## PbGe2Se2Te (Cm)
hybrid DFT (HSE06) results
calculated energy band gap: 0.6 eV

## KInSe(0 0 1) slab (Cmcm), 13.0 Å film
optB88-vdW results
electron affinity χ: 3.1 eV

## WMo5Ir4Pt2 (Pmm2), neutral vacancy on the Mo sublattice (VMo) (site 3 of 5), 48-atom cell
DFT (r2SCAN) results
average DOS within approximately ±0.4 eV of the Fermi level: 0.681 states/eV per atom

## GaPSe4 (P-42c), Sb at the Se position (SbSe), 1 in 32
r2SCAN+D3(BJ)-ATM results
M_tot per cell: 1 μB
largest atomic spin magnetic moment: 0.185 μB

## CaMg4Ir (Pmma), neutral antisite Ir on the Mg sublattice (IrMg) (site 1 of 3), 24-atom cell, from the pure elements
DFT (r2SCAN) results
energy of formation: 0.4 eV

## Zr4RhCo (I422), neutral interstitial H (H_i), 24-atom cell
DFT (r2SCAN) results
maximum host-atom displacement: 0.092 Å

## MgHfPd2 (Fm-3m)
hybrid DFT (HSE06) results
average DOS within approximately ±0.4 eV of the Fermi level: 0.495 states/eV per atom

## La2PtNi4Sb3 (C222), Sn at the Sb position (SnSb) (5-fold site), 1 in 9
r2SCAN+rVV10 results
energy of substitution: 0.6 eV

## KZnSb (P-6m2), (11-20) surface, 11.2 Å film
DFT (LDA) results
calculated energy band gap: 0.5 eV

## Hf2PdCu (P4/mmm), (110) surface, 9.2 Å film
rev-vdW-DF2 results
average DOS within approximately ±0.2 eV of the Fermi level: 1.095 states/eV per atom

## α-ZrI2, two-dimensional structure, 1 layer
r2SCAN+D3(BJ) results
cleavage energy Ecl: 0.3 J m⁻²

## Mg2SiO4(0 1 0) slab (Fddd), 7.0 Å film
MACE-MPA-0+D3(BJ) (machine-learned potential) results
surface energy σ: 1.2 J m⁻²

## TiPdSi (P-62m)
r2SCAN+SOC results
calculated energy band gap: 0.0 eV

## MnSbS2Cl(0 1 0) slab (Pnma), 3.8 Å film
DFT (PBEsol) results
remark: not the ground state
largest atomic spin magnetic moment: 4.205 μB

## Si3GeS4 (Cm)
r2SCAN+D3(BJ) results
SiS–GeS mixing energy (Cmc21 endmembers as reference): 0.502 meV/atom

## CaWO4(0 1 0) slab (P2/c), 5.8 Å film
revTPSS results
electron affinity χ: 2.9 eV